Computed values

formula  theory  remark  result
amorphous Se$_{80}$Ge$_{13}$Sb$_7$  r2SCAN+rVV10  a learned potential made the glass  harmonic heat capacity (500 K) 0.302 J/(g K); harmonic heat capacity (600 K) 0.303 J/(g K)
amorphous Fe$_{89}$Hf$_{11}$  r2SCAN  a learned potential made the glass; some cells are partly ordered  harmonic heat capacity (500 K) 0.350 J/(g K); harmonic heat capacity (600 K) 0.353 J/(g K)
amorphous HfO$_2$-Ta$_2$O$_5$-SiO$_2$ (molar ratio 73.7:11.7:14.5)  r2SCAN+rVV10  a learned potential made the glass  harmonic heat capacity (100 K) 0.124 J/(g K); harmonic heat capacity (150 K) 0.183 J/(g K); harmonic heat capacity (200 K) 0.230 J/(g K); harmonic heat capacity (250 K) 0.266 J/(g K); harmonic heat capacity (300 K) 0.293 J/(g K); harmonic heat capacity (400 K) 0.329 J/(g K)
amorphous Sb34Se37S29  r2SCAN+rVV10  a learned potential made the glass  harmonic heat capacity (100 K) 0.217 J/(g K); harmonic heat capacity (150 K) 0.258 J/(g K); harmonic heat capacity (200 K) 0.278 J/(g K); harmonic heat capacity (250 K) 0.289 J/(g K); harmonic heat capacity (300 K) 0.295 J/(g K); harmonic heat capacity (400 K) 0.302 J/(g K)
amorphous HfO$_2$-Al$_2$O$_3$ (molar ratio 73.4:26.6)  r2SCAN+rVV10  a learned potential made the glass  harmonic heat capacity (500 K) 0.423 J/(g K); harmonic heat capacity (600 K) 0.440 J/(g K)
amorphous Se$_{62}$S$_{30}$Ga$_8$  r2SCAN+rVV10  a learned potential made the glass  harmonic heat capacity (100 K) 0.253 J/(g K); harmonic heat capacity (150 K) 0.306 J/(g K); harmonic heat capacity (200 K) 0.335 J/(g K); harmonic heat capacity (250 K) 0.351 J/(g K); harmonic heat capacity (300 K) 0.362 J/(g K); harmonic heat capacity (400 K) 0.373 J/(g K)
amorphous ZrO$_2$-SiO$_2$-TeO$_2$ (molar ratio 21:10:69)  r2SCAN+rVV10  a learned potential made the glass  harmonic heat capacity (100 K) 0.187 J/(g K); harmonic heat capacity (150 K) 0.265 J/(g K); harmonic heat capacity (200 K) 0.323 J/(g K); harmonic heat capacity (250 K) 0.367 J/(g K); harmonic heat capacity (300 K) 0.400 J/(g K); harmonic heat capacity (400 K) 0.443 J/(g K)
amorphous SiO$_2$-ZrO$_2$-P$_2$O$_5$ (molar ratio 73.2:23.7:3.1)  r2SCAN+rVV10  a learned potential made the glass; the cells have voids  harmonic heat capacity (100 K) 0.238 J/(g K); harmonic heat capacity (150 K) 0.366 J/(g K); harmonic heat capacity (200 K) 0.471 J/(g K); harmonic heat capacity (250 K) 0.557 J/(g K); harmonic heat capacity (300 K) 0.628 J/(g K); harmonic heat capacity (400 K) 0.735 J/(g K)